DFT results

formula, space group, case, theory, remark, γ_surf [J m-2], lab value
lithium palladium hydride (Li2PdH4), #139, "(101)-oriented surface, slab thickness = 14.7 Å", SCAN, doubtful: it includes the strain energy of another functional's geometry, 0.26, -
Sc3In2N5, Immm, "(010) surface, 9.2 Å film", PET-OMAD-S (machine-learned potential), -, 1.05, -
tantalum oxide (Ta2O5), #65, "(010)-oriented surface, slab thickness = 19.5 Å", PET-MAD-S 1.6 (machine-learned potential), -, 0.77, -
reidite (ZrSiO4), -, "(001)-oriented surface, slab thickness = 8.0 Å", RPBE, doubtful: it includes the strain energy of another functional's geometry, 0.76, -
hafnium zirconium sulfide (HfZr2S6), #164, "(11-20)-oriented surface, slab thickness = 4.7 Å", PET-MAD-S 1.6 (machine-learned potential), -, -0.04, -
zirconium phosphide (ZrP2), #62, "(010)-oriented surface, slab thickness = 7.0 Å", BLYP, doubtful: it includes the strain energy of another functional's geometry, 0.95, -
ordered Sn0.5Si0.5O2(100), #113, slab thickness = 4.5 Å, LDA, doubtful: it includes the strain energy of another functional's geometry, 1.08, -
Co-Pd compound CoPd, #59, "(100)-oriented surface, slab thickness = 7.9 Å", PET-OMat-S (machine-learned potential), -, 1.77, -
ruthenium palladium silicide (RuPdSi4), #166, "(11-20)-oriented surface, slab thickness = 6.0 Å", PET-OMat-S (machine-learned potential), -, 1.14, -
iron cobalt boride (FeCoB2), #26, "(010)-oriented surface, slab thickness = 7.9 Å", PBEsol, doubtful: it includes the strain energy of another functional's geometry, 3.76, -
TiVGeSi3(100), #5, slab thickness = 6.2 Å, PET-MAD-S 1.6 (machine-learned potential), -, 1.92, -
monteponite (CdO), -, "(001)-oriented surface, slab thickness = 7.1 Å", MACE-MPA-0 (machine-learned potential), -, 0.53, "CdO (Fm-3m): mean surface energy = 0.5 J/m² (rough surface enthalpy from heat of dissolution of powder, heat of solution calorimetry)"
InCl, Cmcm, "(001) surface, 6.8 Å film", PBEsol, doubtful: it includes the strain energy of another functional's geometry, 0.18, -
Li-Sn compound Li5Sn2, #166, "(0001)-oriented surface, slab thickness = 13.2 Å", PBE, -, 0.73, -
ordered ScIn0.5Ga0.5O3(10-10), #164, slab thickness = 11.7 Å, MACE-MPA-0 (machine-learned potential), -, 0.83, -
W-Mo compound WMo2, #69, "(100)-oriented surface, slab thickness = 4.7 Å", r2SCAN, -, 3.88, -
Si4CGe3(010), #8, slab thickness = 7.3 Å, LDA, -, 1.08, -
magnesium cadmium oxide (Mg2CdO3), #164, "(10-10)-oriented surface, slab thickness = 5.3 Å", PET-OMat-S (machine-learned potential), -, 2.02, -
ordered Ta0.5Nb0.5C(110), #123, slab thickness = 4.4 Å, PBEsol, doubtful: it includes the strain energy of another functional's geometry, 1.85, -
zinc oxide (ZnO), -, "(10-10)-oriented surface, slab thickness = 11.4 Å", rigid-ion Morse (force field), -, 1.22, -
Mg-Zr compound MgZr, #166, "(11-20)-oriented surface, slab thickness = 10.6 Å", PET-OMat-S (machine-learned potential), -, 1.24, -
ordered Ga0.5Al0.5P0.5Sb0.5(11-20), #156, slab thickness = 6.2 Å, PET-OMAD-S (machine-learned potential), -, 0.55, -
NbW2Si6, C2/m, "(001) surface, 18.1 Å film", PET-OMAD-S (machine-learned potential), -, 2.71, -
zinc-blende TaC(110), -, slab thickness = 8.4 Å, PW91, doubtful: it includes the strain energy of another functional's geometry, 2.24, TaC (phase not stated): mean surface energy = 1.29 J/m² (1373 K)
copper selenide (CuSe), #194, "(10-10)-oriented surface, slab thickness = 10.1 Å", PBE, -, 0.40, -
ZnSiN2(11-20), #160, slab thickness = 9.1 Å, SevenNet-l3i5+D3(BJ) (machine-learned potential), -, 1.49, -
In2Al2S5O(100), #5, slab thickness = 18.1 Å, PBEsol, -, 0.54, -
ZrGeSi(010), #43, slab thickness = 6.8 Å, PBEsol, doubtful: it includes the strain energy of another functional's geometry, 1.82, -
theta-Al2O3(100), -, slab thickness = 22.9 Å, PBEsol, -, 0.76, Al2O3 (phase not stated): mean surface energy = 0.905 J/m² (polycrystal)
gamma′-TiNi3(111), -, slab thickness = 6.2 Å, LDA, doubtful: it includes the strain energy of another functional's geometry, 2.64, -
PdNiSi2, Pmn21, "(010) surface, 10.9 Å film", PBE, -, 1.60, -
FeAsCl(010), #31, slab thickness = 11.4 Å, PBE, doubtful: it includes the strain energy of another functional's geometry, 1.55, -